1T-titanium diselenide (P-3m1, trigonal), two-dimensional crystal, 5 ML by PBE+D3(BJ) -> vacuum work function 5.33 eV
L10 FePd (P4/mmm), (110) surface, 5.7 Å film by MACE-MPA-0 (machine-learned potential) -> E_surf 1.69 J m-2
Mg2SnBr6 (C2/m, monoclinic), two-dimensional crystal, 2 ML by PBEsol+D3 -> CBM depth below vacuum 3.54 eV
tin disulfide (Pa-3, cubic) by DFT-PBE -> formation energy -0.12 eV/atom; vs experiment: SnS2 (hexagonal, P-3m1): formation enthalpy = -153.6 kJ/mol (298.15 K)
ScIn2Al3N6 (P3m1), neutral Sc interstitial, 36-atom cell by DFT-PBEsol -> total magnetic moment per cell 0.994 Bohr magnetons, largest atomic spin magnetic moment 0.207 Bohr magnetons
YIn3Ga3AlN8 (Pm, monoclinic) by DFT-HSE06 (remark: doubtful: it includes the strain energy of another functional's geometry) -> In4Ga3AlN8–Y4Ga3AlN8 mixing energy (Pm endmembers as reference) 7.786 meV atom⁻¹
Zn3S2Se (P3m1, trigonal), neutral S vacancy defect (Vac_S) (site 2 of 4), 36-atom host supercell by DFT-PBEsol -> average displacement of first-nearest-neighbor atoms away from the defect site -0.233 angstrom, maximum change in position of a host atom 0.570 angstrom
NaCl-type silver chloride, (110) face, thickness t = 9.6 Å by DFT-PBE (remark: doubtful: it includes the strain energy of another functional's geometry) -> E_surf 0.23 J m-2
La3Pt3In2Ga (Amm2, orthorhombic) by rev-vdW-DF2 -> density of electronic states g(E) within roughly 0.4 eV on either side of the Fermi level 0.639 states/eV per atom
ordered Mg0.5Zn0.5O (P3m1, trigonal), neutral O vacancy defect (Vac_O) (next to 3 Mg and 1 Zn), 36-atom host supercell, chemical potentials taken from the elemental phases by SevenNet-l3i5 (machine-learned potential) -> formation energy 5.72 eV
ZrSSe (Imma, orthorhombic), (110) face, thickness t = 10.7 Å by DFT-r2SCAN -> E_surf 0.51 J m-2
In2GaAs3 (I-4m2, tetragonal), (100) face, thickness t = 8.4 Å by DFT (LDA) (remark: doubtful: it includes the strain energy of another functional's geometry) -> E_surf 0.67 J m-2